Task: estimate the PBEsol on r2SCAN+rVV10 geometries result for a free-standing wurtzite (P6_3mc) AlN(0001) slab with 7 cation layers (2×2 periodicity with 3 × (OH⁻ on the positive-polarization face + H⁺ on the negative-polarization face), Sc_Al doping of 1 per 33 Å² cell in the outermost cation layer at the negative-polarization face) (remark: not checked against measurements; sensitive to the arrangement of H).
Answer: change in vacuum-level offset upon doping (positive-polarization face minus negative-polarization face) -0.10 eV

Task: estimate the rev-vdW-DF2//r2SCAN+rVV10 result for the removal of one surface atom as AlF3(g) on F-covered AlN(10$\bar{1}$0) at a coverage of 13.0 F atoms/nm², starting from the clean surface (0.93 nm² surface cell) (remark: not checked against measurements; a rebuilt layer, which a real surface needn't reach; an upper bound; not fully relaxed).
Answer: energy required for removal at the least strongly held site found, any ligands being taken from the surface 3.44 eV

Q: What does ωB97M-V/SMD//B3LYP-D4 give for the cleavage of the Si–O bond by aqueous F⁻ in the SiF$_{3}$-OSiH$_{3}$ cluster model of SiO$_{2}$ (extra explicit waters: 6, etchant: 1 M, mechanism: associative) (remark: this method missed its lab check; in ωB97M-V/SMD it lies below a neighboring minimum, so is no barrier from that side)?
A: The ΔG(TS3, H transfer) vs. separated reactants at 25 °C is -23.6 kJ/mol and the G$_{rel}$ of the 4th TS (H transfer, 25 °C, zero at separated reactants) is -21.8 kJ/mol.

Task: estimate the r2SCAN+rVV10 result for one H2O molecule in non-crystalline As$_{2}$Se$_{3}$ (static geometry at the minimum-energy site of one simulation cell, centre 2.77 Å from the closest atom of the guest-free glass, closest contact H···Se = 2.38 Å) (remark: a learned potential made the glass).
Answer: net Bader charge on the molecule -0.03 e, maximum intramolecular bond length d$_{max}$ 0.980 Å, largest shift in position of a host atom 0.38 Å and E$_{strain}$ (glass) 0.07 eV

Q: What does r²SCAN give for S on N's site with added H near the interface of Si3N4 on the polar faces of GaN (Si$_{3}$N$_{4}$/GaN interface 1, gallium-polar (0001) orientation of the GaN, 3.9 Å into the GaN) (remark: one site in one model; not checked against measurements)?
A: The ΔE$_{rxn}$ for passivation at E$_{F}$ = (E$_{C}$ + E$_{V}$)/2 of GaN (molecular H$_{2}$ reservoir, negative = exothermic) is 1.10 eV.

Q: What does GGA-PBEsol give for copper diffusing interstitially in tetragonal germanium oxide (path: the lowest for long-range travel along one line, charge +1) (remark: not checked against measurements)?
A: The migration barrier is 0.06 eV.

Q: What does RPBE give for a single Pd adatom at an A step (with a square microfacet) of Al(111) (remark: the same calculation in r2SCAN+rVV10 missed its lab check on metal adatoms; the adatom is metastable, as it's lower once it enters or rearranges the surface)?
A: The adsorption energy of the adatom attached to the step from the lower terrace, free-atom reference (negative = bound) is -4.457 eV.

Q: What does r2SCAN+rVV10//rev-vdW-DF2 give for the reaction Ni(dmap)2* → Ni(CH3N(CH3)CH2C(CH3)O)(dmap)* + H* on Ni/Si-terminated NiSi(111) precovered with 2.6 Si per nm² (1.54 nm² cell, dmap: 1-dimethylamino-2-propoxide) (remark: the same calculation in rev-vdW-DF2 missed its lab check on clean surfaces' barriers; the barrier may be too high, as the path starts above the reactants' lowest state)?
A: The energy barrier for the surface reaction from the adsorbed initial state is 1.13 eV and the apparent activation energy relative to the gas-phase reactant is -0.92 eV.

Q: What does r2SCAN+rVV10 give for MoSe$_{2}$, 5 layers, stacked AbA BcB CaC BcB AbA (stacking written from the bottom layer up, anion sites capitalized) (remark: not checked against measurements)?
A: The VBM at Γ relative to the vacuum level above is -5.158 eV, the fraction of the VBM probability density in layer 1 from the bottom is 3 %, the fraction of the VBM probability density in layer 2 from the bottom is 24 %, the fraction of the VBM probability density in layer 3 from the bottom is 45 %, the fraction of the VBM probability density in layer 4 from the bottom is 24 % and the fraction of the VBM probability density in layer 5 from the bottom is 3 %.

Task: estimate the HSE result for a Cd$_\text{Ga}$-Zn$_\text{Ga}$ pair in hexagonal gallium(III) nitride (lowest-energy structure taken separately for each charge) (remark: not checked against measurements).
Answer: P$_{min}$ (q = 0), lowest principal value of the elastic dipole tensor P$_{ij}$ (P > 0 for expansion) 8.9 eV, P$_{2}$ (q = 0), elastic dipole tensor eigenvalue with P$_{1}$ ≤ P$_{2}$ ≤ P$_{3}$ (positive for expansion) 11.5 eV and elastic dipole tensor, max. principal value (q = 0, > 0 for expansion) 17.2 eV

Task: estimate the HSE06 ΔSCF on r2SCAN geometries result for boron replacing carbon neighboring vanadium replacing silicon in 4H-silicon carbide (space group P6$_{3}$mc) (4H polytype, charge 0, on the C site with 4 Si at 1.89 Å and the Si site with 4 C at 1.88 to 1.89 Å, atom: V with 1 B at 1.94 Å and 3 C at 1.94 Å, part of the defect) (remark: such values missed their lab check, which had only other elements).
Answer: core-level V 2p binding-energy shift relative to vanadium (V, not a vacancy) on Si's site at charge +1 -1.25 eV

Task: estimate the r2SCAN+rVV10 result for the reaction In(CH3)2* → InCH3* + CH3* (decomposition of an adsorbed fragment; the group's CH3 moves to a surface Ga atom that is three or more bonds from its site, and its In atom bonds to a surface Ga atom that is three or more bonds from its site) at two bonded surface atoms (Ga-CH3 and P-In(CH3)2) on otherwise unpassivated GaP(110) surface (1.25 nm² surface cell) (remark: this method missed its lab check on barriers).
Answer: reaction barrier 0.44 eV and reverse activation energy 0.24 eV

Task: estimate the PBEsol on HSE06 geometries result for a Cu$_\text{Zn}$-S$_\text{O}$ pair in wurtzite zinc(II) oxide (space group P6$_{3}$mc) (charge 0, spin 1/2, about Cs symmetry, nucleus: S with 1 Cu at 2.22 Å and 3 Zn at 2.25 to 2.26 Å, part of the defect, 2.22 Å from the atom with the most spin) (remark: the isotropic part lacks core polarization).
Answer: ³³S Fermi contact hyperfine coupling 36.0 MHz and ³³S axial hyperfine coupling constant b (where A∥ = a + 2b) 18.1 MHz

Task: estimate the r2SCAN+rVV10 result for the etch step CH2F2(g) → CH2F (on 1 Al and 1 O) + F (on 1 Al) (CH2F2 breaking its C-F bond) on bare α-Al2O3(1-102) (1.22 nm² cell) (remark: not checked against measurements).
Answer: E$_{act}$ (adsorbed reactants → TS) 1.50 eV, barrier height relative to the separated reactants 0.51 eV and reverse activation energy 2.55 eV

Task: estimate the ωB97X-D3(BJ) result for the post-reaction complex of the ligand exchange Ti(CH$_{3}$)Br$_{3}$ + Al(CH$_{3}$)$_{3}$ → Ti(CH$_{3}$)$_{2}$Br$_{2}$ + Al(CH$_{3}$)$_{2}$Br in the gas phase (spin-zero state).
Answer: entropy relative to the separated reactants at 298 K and 1 bar -162.3 J/(mol K), Br–Al bond length (additional bond between the reactants) 2.44 Å, Mayer bond index of the additional Br–Al bond joining the two reactants 0.59 and overall charge on the first reactant's atoms by Hirshfeld (stockholder) partitioning 0.03 e

Q: What does harmonic transition-state theory on r2SCAN+rVV10//rev-vdW-DF2 give for the dissociation step Mo(NH)(PF3)4(ad) → Mo(PF3)4(ad) + NH(ad) on β-Mo2N(001) with mixed Mo/N termination (remark: the same calculation in rev-vdW-DF2 missed its lab check on barriers; further bonds break past the saddle)?
A: The log10 of the reverse rate constant in s⁻¹ at 300 °C, per site at unit coverages is 6.9.